First-principles data

TiTaAl4 (Amm2), (010) surface, 3.9 Å film | DFT (PBEsol) | surface energy γ 2.00 J m⁻²
WMoTe4, sheet | rSCAN (remark: doubtful: it includes the strain energy of another functional's geometry) | enthalpy of formation -0.21 eV per atom